Simulation summary

Q: What does r2SCAN meta-GGA give for La4SnGeO (space group Cmcm, no. 63)?
A: The formation energy is -1.46 eV/atom.

Q: What does r2SCAN meta-GGA give for ZrRh2 (space group C2/m, no. 12)?
A: The formation energy is -0.77 eV/atom.

Task: estimate the r2SCAN meta-GGA result for Ba5AgSi2 (space group I4/mcm, no. 140).
Answer: formation energy -0.35 eV/atom

Q: What does r2SCAN meta-GGA give for ScNiPb (space group P-62m)?
A: The formation energy is -0.42 eV/atom.

Q: What does r2SCAN meta-GGA give for CaMgAg4 (space group P6/mmm)?
A: The formation energy is -0.15 eV/atom.

Q: What does r2SCAN+rVV10 give for C14H18N4 (space group Pc)?
A: The formation energy is -0.03 eV/atom.

Task: estimate the r2SCAN meta-GGA result for CeEuAl2O6 (space group Imm2).
Answer: formation energy -3.47 eV/atom

Q: What does r2SCAN+U give for MnFe3(PO4)4 (space group Pmn2_1, no. 31)?
A: The formation energy is -2.23 eV/atom.

Q: What does r2SCAN meta-GGA give for Y2Ni3PtP4 (space group P-4m2, no. 115)?
A: The formation energy is -1.04 eV/atom.

Q: What does r2SCAN+rVV10 give for (NH4)2RuCl6 (space group Fm-3m, no. 225)?
A: The formation energy is -0.76 eV/atom.

Q: What does r2SCAN+U give for K4PaU3O12 (space group Im-3m)?
A: The formation energy is -3.25 eV/atom.

Q: What does r2SCAN+U+rVV10 give for Ti3TeI4Br3 (space group P3m1, no. 156)?
A: The formation energy is -1.07 eV/atom.

Task: estimate the r2SCAN meta-GGA result for GdScSi (space group I4/mmm, no. 139).
Answer: formation energy -0.73 eV/atom

Q: What does r2SCAN+rVV10 give for NaBiHgCl6 (space group P-31c, no. 163)?
A: The formation energy is -1.29 eV/atom.

Task: estimate the r2SCAN meta-GGA result for Ba2PtAu3Sn4 (space group P-4m2, no. 115).
Answer: formation energy -0.68 eV/atom

Task: estimate the r2SCAN meta-GGA result for Nb2Fe3Ni (space group P6_3/mmc, no. 194).
Answer: formation energy -0.07 eV/atom

Q: What does r2SCAN meta-GGA give for Na4MoO5 (space group I4, no. 79)?
A: The formation energy is -2.06 eV/atom.

Task: estimate the r2SCAN meta-GGA result for KNO2 (space group Cm, no. 8).
Answer: formation energy -0.98 eV/atom
When it is measured, the formation enthalpy is -370.2 kJ/mol (monoclinic, 298 K).

Q: What does r2SCAN meta-GGA give for ordered Ba0.5Sr2.5Au2 (space group C2/m, no. 12)?
A: The formation energy is -0.61 eV/atom.

Q: What does r2SCAN meta-GGA give for La5Zn2Ge (space group I4/mcm, no. 140)?
A: The formation energy is -0.42 eV/atom.

Task: estimate the r2SCAN+U result for EuMnFeCmO6 (space group F-43m, no. 216).
Answer: formation energy -2.61 eV/atom

Q: What does r2SCAN+rVV10 give for C15H10N4 (space group P-1, no. 2)?
A: The formation energy is 0.20 eV/atom.

Task: estimate the r2SCAN+rVV10 result for RaAgBr3 (space group C2/m, no. 12).
Answer: formation energy -1.62 eV/atom

Task: estimate the r2SCAN+rVV10 result for PbZnIn2Br6 (space group R-3, no. 148).
Answer: formation energy -0.84 eV/atom